First-principles data

In the lab, Co (Fm-3m) shows a mean surface energy of 2.282 J/m² (high temperature, near melting point). a Co(110) slab (Fm$\bar{3}$m, No. 225) (5.0 Å thick film) was studied in PET-OMat-S (machine-learned potential), where its γ$_{surf}$ equals 2.47 J/m².
Within DFT (LDA), an ordered Hf$_{0.5}$Ti$_{0.5}$Si(010) slab (P2$_1$/m, No. 11) (3.7 Å thick film) (remark: doubtful: it includes the strain energy of another functional's geometry) is found to have a γ$_{surf}$ of 2.27 J/m².
a L10 PtPd(110) slab (13.6 Å thick film) was studied in DFT-PBEsol, where its γ$_{surf}$ equals 2.15 J/m².
a TiVMnFe(110) slab (P4mm, No. 99) (6.1 Å thick film) was studied in SevenNet-l3i5 (machine-learned potential), where its γ$_{surf}$ equals 2.16 J/m².
Within PET-OMAD-S (machine-learned potential), a Ti$_2$AlSi$_3$(010) slab (Amm2, No. 38) (7.2 Å thick film) is found to have a γ$_{surf}$ of 2.17 J/m².
a PbHgS$_2$(11$\bar{2}$0) slab (R3m, No. 160) (8.2 Å thick film) was studied in DFT (LDA) (remark: doubtful: it includes the strain energy of another functional's geometry), where its γ$_{surf}$ equals 0.31 J/m².
a MoGeSi(001) slab (Cmcm, No. 63) (4.6 Å thick film) was studied in MACE-MPA-0 (machine-learned potential), where its γ$_{surf}$ equals 1.53 J/m².
Within DFT-PBE, a zinc-blende AlP(110) slab (9.7 Å thick film) is found to have a γ$_{surf}$ of 0.90 J/m².
The (110) surface of zinc-blende BP (F-43m) (9.6 Å film) was studied in SevenNet-l3i5 (machine-learned potential), where its γ$_{surf}$ equals 1.57 J/m².
a HP3-SiS$_2$(110) slab (10.0 Å thick film) was studied in DFT-PBEsol (remark: doubtful: it includes the strain energy of another functional's geometry), where its γ$_{surf}$ equals 0.67 J/m².
Within DFT-PBE, a PtCo$_2$Si$_6$(001) slab (Immm, No. 71) (22.8 Å thick film) (remark: doubtful: it includes the strain energy of another functional's geometry) is found to have a γ$_{surf}$ of 1.73 J/m².
The (10-10) surface of wurtzite ZnS (P63mc) (10.0 Å film) was studied in Stillinger-Weber (force field), where its γ$_{surf}$ equals 1.03 J/m².
Within TPSS, an In$_3$PAs$_2$(110) slab (C222$_1$, No. 20) (11.4 Å thick film) (remark: doubtful: it includes the strain energy of another functional's geometry) is found to have a γ$_{surf}$ of 0.66 J/m².
a CdSnTe$_3$(11$\bar{2}$0) slab (R3m, No. 160) (8.8 Å thick film) was studied in DFT-PBEsol (remark: doubtful: it includes the strain energy of another functional's geometry), where its γ$_{surf}$ equals 0.34 J/m².
a rock-salt MgS(001) slab (Fm$\bar{3}$m, No. 225) (15.5 Å thick film) was studied in PW91 (remark: doubtful: it includes the strain energy of another functional's geometry), where its γ$_{surf}$ equals 0.38 J/m².
Experiment gives TiO2 (rutile, P42/mnm) a mean surface energy of 2.2 J/m² (surface enthalpy). a TiO$_2$(10$\bar{1}$1) slab (P3$_1$21, No. 152) (3.9 Å thick film) was studied in DFT-PBEsol, where its γ$_{surf}$ equals 0.54 J/m².
Within DFT-PBEsol, an AgPb(110) slab (Pm$\bar{3}$m, No. 221) (10.3 Å thick film) (remark: doubtful: it includes the strain energy of another functional's geometry) is found to have a γ$_{surf}$ of 0.57 J/m².
Within DFT (r2SCAN), the (11-20) surface of InGaSe3 (R3c) (10.2 Å film) (remark: doubtful: it includes the strain energy of another functional's geometry) is found to have a γ$_{surf}$ of 0.22 J/m².
a W$_2$MoGe$_2$Si$_4$(110) slab (Imm2, No. 44) (9.3 Å thick film) was studied in PET-OMAD-S (machine-learned potential), where its γ$_{surf}$ equals 2.47 J/m².
Within MS2, the (001) surface of Ga2Al2GeO8 (C2/m) (15.2 Å film) (remark: doubtful: it includes the strain energy of another functional's geometry) is found to have a γ$_{surf}$ of 1.52 J/m².
Within DFT-PBEsol, an Au$_3$CuSn$_4$(100) slab (C2/m, No. 12) (16.1 Å thick film) is found to have a γ$_{surf}$ of 1.02 J/m².
Within WC, the (11-20) surface of Ba2CaF6 (P-3m1) (8.5 Å film) (remark: doubtful: it includes the strain energy of another functional's geometry) is found to have a γ$_{surf}$ of 0.44 J/m².
a CrGeTe$_2$(001) slab (Pnnm, No. 58) (8.1 Å thick film) was studied in DFT (LDA), where its γ$_{surf}$ equals 0.62 J/m².
a WMo$_2$(010) slab (C2/m, No. 12) (8.9 Å thick film) was studied in DFT (r2SCAN) (remark: doubtful: it includes the strain energy of another functional's geometry), where its γ$_{surf}$ equals 3.22 J/m².